We ran ωB97M-V//r2SCAN+rVV10 on the reaction O-H* + SiMe3Cl + NH3 → O-SiMe3* + NH3·HCl (first ligand exchange) on OH-terminated α-cristobalite SiO2(101), 4.9 single SiOH/nm² (1.63 nm² surface cell) (remark: r2SCAN+rVV10 missed its lab check on barriers; a higher saddle may lie on the way; the saddle covers only a later part of the step) and found that its activation energy relative to the initial point of the path is 1.06 eV, its relative energy of the transition state (zero = separated reactants) is -0.49 eV and its reverse barrier height with respect to the products in their adsorbed state is 1.18 eV. We ran HSE06-D3(BJ)//r2SCAN+rVV10 on the etch step ClF3(g) → ClF (near the surface, with no covalent bond to it) + 2 F (together on the site's own Si), with the surface's Si-Si (the named bond) parted (the first reaction of ClF3 near the Si-Si back bond of (*Si)3SiF) on Si(111) with one F on each top Si atom (1.15 nm² surface cell) (remark: r2SCAN+rVV10 missed its lab check on barriers; a structure isn't fully relaxed; another bond may react more easily) and found that its activation barrier relative to the adsorbed state is 0.37 eV, its apparent activation barrier relative to the separated reactants is 0.22 eV and its overall energy barrier (largest energy rise from any state to any later state) is 0.37 eV.